| formula | system | functional | remark | relative energy of the parent bulk polymorph, referenced to bulk monoclinic P21/c [meV per cation] |
|---|---|---|---|---|
| a free-standing (101) film of 2 cation layers cut from tetragonal (P42/nmc) ZrO2 | indexed on a 3.6 × 3.6 × 5.2 Å cell, in-plane lattice relaxed, with areas as cut, bare | one-shot HSE06 on r2SCAN+rVV10 orbitals and geometries | not checked against measurements | 96.6 |
| a free-standing (112) film of 6 cation layers cut from tetragonal (P42/nmc) HfO2 | indexed on a 3.6 × 3.6 × 5.2 Å cell, bare, held to its symmetry | r2SCAN+rVV10 | not checked against measurements | 127.8 |
| Pca2_1 Hf₀.₅Zr₀.₅O₂ (100) slab in vacuum (4 cation layers) | bare slab with optimized in-plane lattice, c as the polar axis, Hf planes alternating with Zr planes, areas and positive/negative faces defined as cut | r2SCAN on r2SCAN+rVV10 geometries | not checked against measurements | 54.6 |